Computed values

HfO2 (space group Pca21), C on O's site next to Mg on Hf's site, charge +1, spin 1/2, on the O site with 3 Hf at a mean 2.10 Å, about C1 symmetry, nucleus: Mg with 6 O at 1.96 to 2.34 Å and 1 C at 2.22 Å, part of the defect, 2.22 Å from the atom with the most spin; DD-PBE0 on HSE06 geometries (remark: the electron may be partly the host's own); atomic spin population (Voronoi partitioning): 0.022 electrons